- MoO₂I₂* → MoOI₂* + O* on Mo(321) already carrying 16.2 × 10¹⁴ B adatoms/cm², 1.11 nm² cell: RPBE//rev-vdW-DF2 (remark: it may split as it lands; the saddle has no imaginary mode on a rigid slab; the surface itself rearranges; the search may have missed a lower arrangement of the layer) ETS − EIS, with the adsorbed reactant as initial state 0.72 eV
- reaction RuO(chd)* → Ru(chd)* + O* on Ru(10-15) precovered with 11.8 O per nm², 1.35 nm² cell, chd: 1,3-cyclohexadiene: RPBE//rev-vdW-DF2 (remark: the layer rearranges into a higher form than its reference, and a lower one may exist; an adsorbed state may be short-lived; the search may have missed a lower arrangement of the layer) ETS − EIS, with the adsorbed reactant as initial state 0.12 eV
- the reaction cyclo[C(CH3)CH(O)CHCHCH]* → (MeCp)* + O* on Ir(100): RPBE//rev-vdW-DF2 ETS − EIS, with the adsorbed reactant as initial state 0.67 eV
- the reaction CH3OH* → CH3* + OH* on Rh(211) precovered with 1.7 (Cp) per nm², 1.78 nm² cell: rev-vdW-DF2 (remark: this method missed its lab check on clean surfaces' barriers; the layer rearranges into a higher form than its reference, and a lower one may exist; the search may have missed a lower arrangement of the layer) ETS − EIS, with the adsorbed reactant as initial state 1.61 eV, transition-state energy relative to the separately adsorbed products 2.54 eV, transition-state energy relative to the gas-phase reactant 0.91 eV